MnCoPb(112̄0) surface in P6₃/mmc (slab thickness = 6.7 Å) was studied in PET-OMat-S (machine-learned potential), where its surface energy σ equals 0.84 J/m².
A neutral Ti vacancy in a sheet of TiS2 (48-atom cell) was studied in DFT-PBE (remark: doubtful: the moment doesn't fit the electron count, so bands are partly filled on this k-mesh), where its total spin magnetic moment of the cell equals 1.5 μB and its maximum site-projected spin moment equals 0.259 μB.